compound, system, functional, remark, log10(rate on TiN(100) / rate on Si3N4) at 150 °C, log10(rate on TiN(100) / rate on Si3N4) at 250 °C, log10(rate on TiN(100) / rate on Si3N4) at 350 °C
"TiN(100) (bare) vs. a-Si3N4 (NH2: 4.3 nm⁻², NH: 4.3 nm⁻²)", "initial uptake of bis(ethylcyclopentadienyl)ruthenium after the inhibitor CF3COOH (100 Pa; a full layer wherever it stays), under 10 Pa of precursor", transition-state theory on rev-vdW-DF2//r²SCAN+rVV10 (no better than guessing on published processes), "this method missed its lab check on sticking probabilities; first steps on ideal surfaces, not a film's selectivity; one patch of a glass that a learned potential made; the slab has a lower form; this approach missed its lab check on selectivity; uptake on Si3N4 may be too high; uptake on TiN(100) may be too low", -2.0, -1.5, -1.2